Simulation summary

- PtCu4 (I4/m): r2SCAN wavenumber of the lowest-lying optical phonon at the Brillouin zone centre (negative if imaginary) 132.0 1/cm
- As3Se2 (R-3m): PET-OMat-S (machine-learned potential) wavenumber of the lowest-lying optical phonon at the Brillouin zone centre (negative if imaginary) 43.56 1/cm
- MgScS2 (R-3m): r2SCAN wavenumber of the lowest-lying optical phonon at the Brillouin zone centre (negative if imaginary) 203.0 1/cm, phonon-limited in-plane resistivity ρ_ab at 300 K 27.51 uOhm cm, 300 K lattice-scattering resistivity along c 59.51 uOhm cm, total EPC strength λ 0.367, electron mean free path (EMFP) at 300 K 4.930 nm
- SrRhGe3 (I4mm): HSE06 wavenumber of the lowest-lying optical phonon at the Brillouin zone centre (negative if imaginary) 103.7 1/cm